DFT results

* Cm2TeI2 (R-3m, rhombohedral): r2SCAN+rVV10 field gradient Vzz (Te) 1.75 ×10²¹ V/m², field gradient's asymmetry (Te) 0.02, field gradient Vzz (I) 0.95 ×10²¹ V/m², field gradient's asymmetry (I) 0.31, quadrupole coupling size (I) 15.8 MHz, highest NQR line (I) 4.65 MHz
* Na2SiH6 (Fm-3m): r2SCAN meta-GGA field gradient Vzz (Na) 0.00 ×10²¹ V/m², field gradient Vzz (Si) 0.00 ×10²¹ V/m², field gradient Vzz (H) 0.77 ×10²¹ V/m², field gradient's asymmetry (H) 0.00, quadrupole coupling size (H) 0.054 MHz, highest NQR line (H) 0.040 MHz
* Au8In2Sb (P-1): r2SCAN meta-GGA field gradient Vzz (In) -5.41 ×10²¹ V/m², field gradient's asymmetry (In) 0.44, quadrupole coupling size (In) 101 MHz, highest NQR line (In) 16.6 MHz, field gradient Vzz (Sb) -10.6 ×10²¹ V/m², field gradient's asymmetry (Sb) 0.61
* Na2In2SiS6 (Cc): r2SCAN meta-GGA field gradient Vzz (Si) 0.73 ×10²¹ V/m², field gradient's asymmetry (Si) 0.53